Computed values

compound	functional	ΔE<sub>v</sub> (first layer relative to the second layer) [eV]	computed E<sub>g</sub>(first layer) [eV]	computed E<sub>g</sub>(second layer) [eV]
Sr0.5Pb0.5Hf0.75Sn0.25O3/PbZr0.25Hf0.75O3 on SrHf0.75Ti0.25O3(001)	a dielectric-dependent hybrid + SOC	-0.031	4.262	2.945
LaScO3/LaLuO3 on LaInO3(001)	a dielectric-dependent hybrid + SOC	-0.278	6.049	6.608